With DFT (r2SCAN), we obtain for a Ga atom (bonded to 5 O; 3.38 Å from the defect) at an O vacancy holding one H (charge -1; as H on metal; the missing O was bonded to 1 In and 2 Ga; nearest metals Ga at 1.4 Å, Ga at 1.6 Å, In at 2.4 Å, Ga at 2.8 Å and Ga at 3.4 Å) in amorphous In-Ga-O with In:Ga = 1:5 (remark: such values missed their lab check; a learned potential made the glass; metals trap two of the electrons, and in HSE06 such forms are almost never as stable as charge +1) a ⁷¹Ga QCC (C_Q) of -16.6 MHz and an asymmetry ηQ of the quadrupole coupling tensor of 0.36.